DFT results

1. bare Ir(111), surface Ir atom (bonded to 9 Ir, and to I of the adsorbate; level with the adsorbate-free surface's top heavy atom; one of 6 alike) beside reacted TiI4 (split into I2Ti (on Ir) and 2 × I (on Ir)), coverage 0.98 per nm²: PBEsol ΔSCF on r2SCAN+rVV10 geometries (remark: its lab check passed, but had no case like this; other products may be lower) EB(Ir 4f7/2) (EF = 0, calibrated to one experimental line) 60.46 eV, Ir 4f7/2 CLS relative to the substrate component -0.35 eV